Calculated properties

Crystal  Space group  Case  Theory  Mean atomic volume [A^3/atom]
WMoO6  P21/m  -2.4% uniaxial strain along [010]  rev-vdW-DF2  12.8
Y3Co13Si2  P6/mmm  -  PBE  13.8